Computed values

## ordered RhAs₀.₅Sb₀.₅(001) slab in P2₁/c, No. 14, 11.5 Å slab
r²SCAN+SOC results
work function φ: 4.79 eV

## In₃Ga₂PSb₄(11-20) slab in R3m, No. 160, 6.6 Å slab
HSEsol results
remark: doubtful: this k-mesh is coarse for a metal
electron affinity: 4.42 eV

## MoNi₂(10-10) slab in P6/mmm, No. 191, 10.5 Å slab
PBEsol results
work function φ: 4.94 eV

## Ti₂Ru₃Ga in P-3m1, No. 164, neutral vacancy on the ruthenium sublattice (next to 3 Ga and 5 Ti), 36-atom supercell, referenced to the pure elements
SOGGA results
remark: doubtful: it includes the strain energy of another functional's geometry
defect formation enthalpy ΔHf: 2.49 eV

## KCN₆O₂ in P-1, No. 2
PBEsol results
enthalpy of formation: -0.12 eV/atom

## BaAg₄As₂ in P4₂/mnm, No. 136
PBEsol results
remark: without LO-TO splitting
maximum zone-center phonon frequency (no LO-TO splitting): 171 cm^-1

## TiGe(001) slab in Cmcm, No. 63, 16.5 Å slab
r2SCAN results
work function φ: 3.96 eV

## Ti₄AlSiN₂ in P-6m2, No. 187
r2SCAN results
electronic DOS in a window of about ±0.4 eV centered on the Fermi energy: 0.426 states/eV per atom

## Pt₃Ni₅ in C2/m, No. 12, palladium replacing platinum (site 2 of 2), substitution level 1/9
HSE06 results
remark: doubtful: the cells may be in different spin or electronic states, so their differences needn't come from the stated change
electronic DOS in a window of about ±0.4 eV centered on the Fermi energy: 0.274 states/eV per atom
spin polarisation in the vicinity of the Fermi level: -6.54 %
total magnetization of the cell: 16.55 μB
highest spin magnetic moment among all atomic sites: 1.204 μB

## Ag₂Cr₂SnS₆(010) slab in C2/m, No. 12, 10.7 Å slab
HSE06 results
highest spin magnetic moment among all atomic sites: 3.091 μB

## ordered Hf₀.₂Zr₀.₈Zn in P4/mmm, No. 123
PBEsol results
electronic DOS in a window of about ±0.4 eV centered on the Fermi energy: 0.493 states/eV per atom

## MgY₂Ga₂(100) slab in P4/mbm, No. 127, 3.7 Å slab
r2SCAN results
specific surface energy: 1.39 J/m²